According to r2SCAN meta-GGA, Pt4CoCuAl6 (I4/mmm) (+1% biaxial strain in the (001) plane, other dimensions held) has a density of electronic states g(E) within roughly 0.4 eV on either side of the Fermi level of 0.344 states/eV per atom, a strain energy per atom of 3.175 meV/atom and an average of the two in-plane principal stresses (tension taken as positive) of 3.694 GPa.
According to r2SCAN meta-GGA, Cl4Cs2I2Ta (I4/mmm) has a volume of 35.9 Å3/atom.
At the WC level, P2Rb2SSc2 (I4/mmm) shows a calculated band gap of 0.00 eV.
At the r2SCAN meta-GGA level, Pb5SSe4 (C2/m) (+2% biaxial strain in the (001) plane) shows a calculated minimum direct energy gap of 0.728 eV.
At the revPBE0 level, AuCl3 (auric chloride) (P21/c) shows a calculated minimum direct energy gap of 3.280 eV and a median optical transition energy of 7.800 eV.
At the r2SCAN meta-GGA level, BrCs2F6Fe (I4/mmm) (spins alternating (101) planes) shows a density ρ of 4.363 g/cc and an average nearest-neighbor distance of 2.143 angstrom.
At the DFT (PBEsol) level, intermetallic V6MoFe (P4/mmm) (+2.4% biaxial strain in the (001) plane, other dimensions held) shows a density of electronic states g(E) within roughly 0.2 eV on either side of the Fermi level of 1.058 states/eV per atom, a strain energy per atom of 21.88 meV/atom and an average of the two in-plane principal stresses (tension taken as positive) of 10.99 GPa.
At the DFT (PBEsol) level, intermetallic V2AuAl (I4/mmm) (on the lattice of Ta2AuAl) shows a compression modulus of 83 GPa.
According to SOGGA, MnSe (manganese monoselenide) (P63/mmc) (remark: not the ground state) has a calculated band gap of 0.00 eV. As measured, MnSe (NaCl type, Fm-3m) has a band gap of 2.5 eV.
According to HSE06 hybrid DFT, intermetallic Mg3TiRh4 (P4/mmm) has a density of electronic states g(E) within roughly 0.2 eV on either side of the Fermi level of 0.267 states/eV per atom.
At the rev-vdW-DF2 level, molybdenum tungsten telluride (Mo2WTe6) (C2/m) shows an average W-site bond length (6 nearest neighbors) of 2.731 angstrom.
At the PET-OMat-S+D3(BJ) (machine-learned potential) level, HfS4Se6Sn4 (P3m1) shows a lowest optical phonon frequency at Γ (imaginary shown as negative) of 13.00 cm-1.
At the HSEsol level, GaPSi (R3m) shows a calculated minimum direct energy gap of 2.063 eV and a harmonic average of the effective mass of holes over crystal directions of 0.274 m0.
According to rSCAN, cesium niobium chloride (CsNbCl3) (P63/mmc) (on the lattice of CsVCl3) (remark: doubtful: the k-mesh, or the interpolation on it, may be too coarse) has a density of electronic states g(E) within roughly 0.2 eV on either side of the Fermi level of 0.572 states/eV per atom.
According to HSE06 hybrid DFT, Ag3C4CuN4S4 (P1) has a calculated band gap of 3.33 eV.
At the DFT (PBEsol) level, La6O6SeS2 (P-31m) shows a Voigt–Reuss–Hill shear modulus of 52.57 GPa, a VRH Young's modulus of 135.2 GPa, an elastic constant C11 of 169.2 GPa, an elastic constant C12 of 78.47 GPa and an elastic constant C13 of 71.53 GPa.
At the r2SCAN meta-GGA level, barium strontium titanium oxide (BaSr3Ti4O12) (Amm2) shows a ΔEf of -3.48 eV atom⁻¹.
According to HSE06+D3, ordered Ga0.5Al0.5Te (P-6m2) has a volume of 31.2 Å3/atom.
According to GAM, ClCsNa2O (P4/mbm) has a conduction-band effective mass of 0.38 m0.
At the DFT (PBEsol) level, intermetallic YbNiIn2 (Cmcm) (-3% uniaxial strain along [010], other dimensions held) shows a density of electronic states g(E) within roughly 0.2 eV on either side of the Fermi level of 1.979 states/eV per atom, a strain energy per atom of 6.197 meV/atom and a uniaxial stress σ (positive in tension) of -3.609 GPa.
At the HSE06 hybrid DFT level, sodium nickel tin oxide (Na2NiSnO4) (P2/m) (spins up-up-down) shows a magnetic moment of 0.08 μ_B/atom.
According to LDA+SOC, C7Ge8Si (P3m1) (at 1 GPa) has a density of electronic states g(E) within roughly 0.4 eV on either side of the Fermi level of 0.244 states/eV per atom.
At the DFT (PBEsol) level, ordered AlP0.5As0.5 (Pmn21) (+2.4% uniaxial strain along [010], other dimensions held) shows a conduction-band effective mass of 0.32 m0.
According to r2SCAN+rVV10, C4H6 (C2/m) (remark: doubtful: it includes the strain energy of another functional's geometry) has a ΔEf of 0.03 eV atom⁻¹.